## BrCl3CuGa (P1)
r2SCAN+rVV10 shifted to the HSE06 gap results
index of refraction at 25° to the a-axis for a wavelength of 589 nm: 1.85
refractive index for 589 nm light polarised at an angle of 31° to the b-axis: 1.87
refractive index for 589 nm light polarised at an angle of 67° to the b-axis: 1.91

## AgBr6CsSn (P312)
r2SCAN+rVV10 shifted to the HSE06 gap results
refractive index at 589 nm (E ⊥ c): 1.88
index of refraction for c-polarized light (589 nm): 1.85

## KPt2Se3 (R-3m)
r2SCAN+rVV10 shifted to the HSE06 gap results
refractive index at 589 nm (E ⊥ c): 4.41
index of refraction for c-polarized light (589 nm): 2.64

## manganese titanate (P-1)
r2SCAN+U shifted to the HSE06 gap results
n(589 nm, E nearly ⊥ ac): 2.24
refractive index n_a at 589 nm: 2.36
refractive index at 589 nm at 6° to the c axis: 2.52
expt.: MnTiO3 (pyrophanite, R-3): refractive index = 2.481 (single crystal, at 589 nm, in the basal plane, natural mineral)

## K2Mg(CO3)2·4H2O (P21/c)
r2SCAN+rVV10 shifted to the HSE06 gap results
refractive index at 589 nm normal to the bc plane: 1.50
refractive index along the b axis at 589 nm: 1.52
index of refraction for c-polarized light (589 nm): 1.56
expt.: refractive index = 1.485 (baylissite, at 589 nm)

## Pt2RbS3 (P-3m1)
r2SCAN+rVV10 shifted to the HSE06 gap results
refractive index at 589 nm (E ⊥ c): 3.38
index of refraction for c-polarized light (589 nm): 2.49

## HoRb4Se8Tm3 (R-3m)
r2SCAN+rVV10 shifted to the HSE06 gap results
refractive index at 589 nm (E ⊥ c): 2.45
index of refraction for c-polarized light (589 nm): 2.31

## SnSr2Te3 (Immm)
r2SCAN+rVV10 shifted to the HSE06 gap results
refractive index n_a at 589 nm: 3.34
refractive index along the b axis at 589 nm: 2.23
index of refraction for c-polarized light (589 nm): 3.23

## magnesium arsenate (P21/c)
r2SCAN shifted to the HSE06 gap results
refractive index along the b axis at 589 nm: 1.62
refractive index at 589 nm normal to the ab plane: 1.62
refractive index n_a at 589 nm: 1.65

## CdTe (R-3m)
r2SCAN shifted to the HSE06 gap+SOC results
refractive index at 589 nm (E ⊥ c): 3.15
index of refraction for c-polarized light (589 nm): 2.91
expt.: CdTe (F-43m): refractive index = 2.75 (below the absorption edge), refractive index = 2.74 (at 1550 nm)

## alpha-cesium fluorosulfite
r2SCAN shifted to the HSE06 gap results
refractive index n_a at 589 nm: 1.54
refractive index along the b axis at 589 nm: 1.63
index of refraction for c-polarized light (589 nm): 1.57

## LiNPPa (P4/nmm)
r2SCAN shifted to the HSE06 gap+SOC results
refractive index at 589 nm (E ⊥ c): 4.35
index of refraction for c-polarized light (589 nm): 4.47